Calculated properties

## BiAuTe2 [Pnma]
hybrid DFT (HSE06) results
calculated band gap: 1.01 eV

## Cs2 Hg1 Te2 [Ibam, #72]
DFT-PBE results
net magnetic moment: 0.00 μB/atom

## Cu1 Mn1 Na1 S2 [P3m1, #156]
DFT (r2SCAN) results
volume: 18.2 Å³/atom

## Fe1 Nb1 O4 [Pnc2, #30]
DFT (r2SCAN) results
net magnetic moment: 0.00 μB/atom

## Na3 O4 Os1 [Cmmm, #65]
DFT (r2SCAN) results
formation energy: -1.53 eV/atom

## Cu2 Mg1 O4 [P-1, #2]
DFT (LDA) results
volume: 10.7 Å³/atom

## Ge1 Nb2 Ni3 [P63/mmc, #194]
DFT (r2SCAN) results
volume: 13.3 Å³/atom

## Al1 Li2 Na1 P2 [I-42d, #122]
r²SCANh results
formation energy: -0.76 eV/atom

## MgCu2-type CaAl2
DFT (r2SCAN) results
formation energy: -0.36 eV/atom
experimental value: formation enthalpy -100 kJ/mol

## Ba2 O3 Pt1 [Immm, #71]
hybrid DFT (HSE06) results
calculated least direct gap: 1.87 eV
density: 8.19 g/cm³
energy above competing phases: -42 meV/atom

## Mg1 Si1 Y1 [Pnma, #62]
DFT-PBE results
formation energy: -0.56 eV/atom

## U2Pt3Si [P63/mmc]
DFT-PBE results
net magnetic moment: 0.71 μB/atom

## (C4H4N2)(I2) [P-1, #2]
r²SCAN+D4 results
strongest Raman line above 50 cm⁻¹: 206 cm⁻¹
scattering efficiency of the strongest Raman line above 50 cm⁻¹: 760.2 10⁻⁹ per cm and steradian
scattering efficiency of all the Raman lines above 50 cm⁻¹, longitudinal ones aside: 2226.5 10⁻⁹ per cm and steradian
share of the strongest Raman line in the area of all above 50 cm⁻¹, longitudinal ones aside: 34 %
highest vibration at Γ, without the longitudinal shift: 3097 cm⁻¹

## Li2BeCl4 [I-42m]
HSEsol results
volume: 22.6 Å³/atom

## Ag1 Al1 Te2 [I-42d, #122]
DFT (r2SCAN) results
bulk modulus: 47 GPa

## KCdI3 [Pnma]
DFT (r2SCAN) results
density: 4.58 g/cm³
energy above competing phases: 31 meV/atom
cohesive energy: 2.23 eV/atom

## Be1 F4 Mn1 [I-42m, #121]
r²SCAN+U results
density: 3.72 g/cm³
energy above competing phases: 60 meV/atom

## Ag1 Cs1 S3 [C2/c, #15]
r²SCAN+rVV10 results
formation energy: -0.55 eV/atom

## Co1 F4 Rb1 [C2/c, #15]
a study of an altermagnet's splitting in HSE06 (with r²SCAN+U's k-mesh correction) results
remark: from a coarse k-mesh
mean altermagnetic splitting in HSE06: 0.021 eV

## Bi1 O2 [C2/c, #15]
hybrid DFT (HSE06) results
calculated band gap: 2.35 eV
experimental value: optical gap 2.0 eV (monoclinic, powder, UV-Vis diffuse reflectance)

## MnGa2Cl8 [C2/m]
r²SCAN+U+rVV10 results
formation energy: -1.39 eV/atom

## Fe1 P1 Ta4 [I422, #97]
DFT (r2SCAN) results
calculated band gap: 0.00 eV

## CN2S2Cl2 [Fmm2]
r²SCAN+D4 results
net magnetic moment: 0.00 μB/atom

## Br2 Ca3 Co2 O4 [Immm, #71]
r²SCAN+rVV10 results
density: 4.49 g/cm³
cohesive energy: 5.01 eV/atom
states at Fermi level: 0.24 per eV per atom